Computed values

r2SCAN+rVV10 predicts that hcp magnesium metal (NSP calculation) has a formation energy of 0.00 eV/atom.

DFT-r2SCAN predicts that Ge1 Ni5 Se2 (I4/mmm, No. 139) has a formation energy of -0.33 eV/atom.

DFT-r2SCAN predicts that BaPdIn2Sn (I4mm) has a formation energy of -0.67 eV/atom.

DFT-r2SCAN predicts that Al1 La3 Sn3 (Cmcm, No. 63) has a formation energy of -0.73 eV/atom.

DFT-r2SCAN gives ErY3Ti4Si2O18 (P21) a formation energy of -3.55 eV/atom.

r2SCAN+rVV10 gives Cu1 La1 Na1 Te4 (P4/nmm, No. 129) a formation energy of -0.97 eV/atom.

DFT-r2SCAN gives V2GaN (P63/mmc) a formation energy of -0.87 eV/atom.

DFT-r2SCAN gives Ca1 Ge1 Sr1 (Pnma, No. 62) a formation energy of -0.73 eV/atom.

DFT-r2SCAN gives Cu1 Gd1 Ge1 (P6_3/mmc, No. 194) a formation energy of -0.72 eV/atom.

DFT-r2SCAN predicts that O1 Sc1 Ti1 (P4/nmm, No. 129) has a formation energy of -2.11 eV/atom.

DFT-r2SCAN gives Fe1 N1 Na1 (P6_3mc, No. 186) a formation energy of -0.15 eV/atom.

DFT-r2SCAN gives Mo4 Na5 O16 Tb1 (I4_1/a, No. 88) a formation energy of -2.42 eV/atom.

r2SCAN+rVV10 gives Cd1 N2 W1 (P6_3mc, No. 186) a formation energy of -0.27 eV/atom.

r2SCAN+rVV10 gives S1 Sc6 Se2 (P2_1/c, No. 14) a formation energy of -1.26 eV/atom.

DFT-r2SCAN gives Ca5Zn6 (Cmmm) a formation energy of -0.26 eV/atom.

r2SCAN+rVV10 predicts that ferrous orthosilicate (Fe2SiO4) (Pnma, No. 62) has a formation energy of -2.04 eV/atom. In experiments on it, the formation enthalpy is -1480 kJ/mol (orthorhombic).